{"formula": "AlWNb₄", "sg": "C2/m, No. 12", "xc": "LDA", "D(E) averaged from about 0.4 eV below to about 0.4 eV above E_F [states/eV per atom]": 0.971}
{"formula": "Zn₃SSe₂", "sg": "Cm, No. 8", "case": "neutral selenium vacancy (site 4 of 4), cell size N_atoms = 36", "xc": "HSE06", "mean radial shift ⟨Δr⟩ of the defect's first neighbours (negative if inward) [angstrom]": -0.288, "maximum displacement of a host atom from its unrelaxed position [angstrom]": 0.586}
{"formula": "C54 TiSi2", "sg": "Fddd", "case": "Rh substituting for Ti, 1 in 12", "xc": "HSE06", "D(E) averaged from about 0.4 eV below to about 0.4 eV above E_F [states/eV per atom]": 0.243}
{"formula": "Al₄CoRhRu₂", "sg": "R3m, No. 160", "xc": "LDA", "D(E) averaged from about 0.2 eV below to about 0.2 eV above E_F [states/eV per atom]": 0.498}
{"formula": "PdLa₂Si₃", "sg": "P6/mmm, No. 191", "case": "neutral lanthanum self-interstitial, cell size N_atoms = 24", "xc": "HSEsol", "D(E) averaged from about 0.4 eV below to about 0.4 eV above E_F [states/eV per atom]": 0.324}
{"formula": "Mo₃Ta", "sg": "C2/m, No. 12", "case": "(100) surface, 6.3 Å thick film", "xc": "GGA-PBEsol", "surface energy γ [J/m²]": 3.7}
{"formula": "Ca₆S₅", "sg": "C2/m, No. 12", "case": "(010) surface, 17.9 Å thick film", "xc": "LDA", "remark": "doubtful: it includes the strain energy of another functional's geometry", "surface energy γ [J/m²]": 1.1}
{"formula": "CdGeBr₄", "sg": "C2/m, No. 12", "case": "two-dimensional (2D) nanosheet, 1L", "xc": "r2SCAN+rVV10", "calculated bandgap energy [eV]": 3.1}
{"formula": "ZrHfBa₂F₁₂", "sg": "C222, No. 21", "xc": "PET-MAD-S 1.6 (machine-learned potential)", "volume [Å3/atom]": 15}
{"formula": "Ge₂SeTe", "sg": "R3m, No. 160", "case": "(11-20) surface, 6.1 Å thick film", "xc": "vdW-DF3-opt2", "IP [eV]": 5.2}
{"formula": "Al₅W₂", "sg": "P4/mbm, No. 127", "case": "(100) surface, 13.7 Å thick film", "xc": "MS0", "work function [eV]": 4.5}
{"formula": "RuBaSbO₆", "sg": "P312, No. 149", "case": "neutral ruthenium self-interstitial, cell size N_atoms = 27", "xc": "GGA-PBEsol", "D(E) averaged from about 0.4 eV below to about 0.4 eV above E_F [states/eV per atom]": 0.334, "degree of spin polarisation around E_F [%]": -63.82, "net spin magnetization integrated over the cell [Bohr magnetons]": 6.992, "maximum site-projected spin moment [Bohr magnetons]": 1.483}